Within LDA, As<sub>3</sub>N<sub>5</sub> (space group Imm2, No. 44) is found to have an energy of formation of 0.44 eV/atom.

Within LDA, Ge3SiO8 (space group C2/m) is found to have a calculated band gap of 2.66 eV.